DFT results

crystal; symmetry; case; method; result
Sn8AuAg; P2/c, #13; -; PBEsol; DOS within ~0.4 eV of E_F 0.428 states/eV per atom
rock-salt TaC; Fm-3m, #225; substitutional sodium impurity at the tantalum site (Na_Ta), 1 out of 27; HISS; DOS within ~0.4 eV of E_F 0.211 states/eV per atom
Zr3AlC2 MAX phase; P63/mmc; Sc substituting for Zr (3-fold site), 16.7% Sc; SCAN+rVV10; DOS within ~0.4 eV of E_F 0.344 states/eV per atom
Al2Ga3P3Sb2; R3m, #160; substitutional sulfur impurity at the antimony site (S_Sb) (next to 4 Ga), 1 out of 8; r2SCAN; DOS within ~0.4 eV of E_F 0.159 states/eV per atom
Al7Ti; C2/m, #12; neutral native titanium interstitial (Ti_i), 32 atoms/cell; PBEsol; DOS within ~0.4 eV of E_F 0.506 states/eV per atom
Ni3GeSi2; P21/m; -; PBEsol; DOS within ~0.4 eV of E_F 0.316 states/eV per atom
Ru6ZnSi5; C2/m; As substituting for Si (site 1 of 3), 1 in 10; PBEsol; DOS within ~0.4 eV of E_F 0.307 states/eV per atom
PdPt2Fe6Mn3; Pmm2, #25; substitutional aluminum impurity at the platinum site (Al_Pt) (next to 6 Fe, 6 Mn, 1 Pd and 1 Pt), 1 out of 4; MGGAC; "DOS within ~0.4 eV of E_F 0.658 states/eV per atom; spin polarization near the Fermi level -55.97 %; cell spin magnetic moment 58.83 Bohr magnetons; highest spin magnetic moment among all atomic sites 3.847 Bohr magnetons"